DFT results

Crystal & Space group & Case & Method & S (600 K, doping 1e+18 cm⁻³) [uV/K] & S (600 K, doping 1e+19 cm⁻³) [uV/K] & S (600 K, doping 1e+20 cm⁻³) [uV/K] & S (600 K, doping 1e+21 cm⁻³) [uV/K] \\
\hline
CaYCuSeS2 & Cmcm, #63 & hole transport & HSE06 with spin–orbit coupling & 655 & 458 & 268 & 101 \\